Computed values

gaseous TaCl4(acac), name: (acetylacetonato)tetrachlorotantalum / G0W0@ωB97X-D3(BJ)//ωB97X-D3(BJ) (remark: not checked against measurements) / BE of occupied level 1 (levels counted from the highest, degeneracies grouped): 9.8 eV / BE of occupied level 2 (levels counted from the highest, degeneracies grouped): 10.7 eV / BE of occupied level 3 (levels counted from the highest, degeneracies grouped): 10.9 eV / BE of occupied level 4 (levels counted from the highest, degeneracies grouped): 11.2 eV / BE of occupied level 5 (levels counted from the highest, degeneracies grouped): 11.3 eV / BE of occupied level 6 (levels counted from the highest, degeneracies grouped): 11.8 eV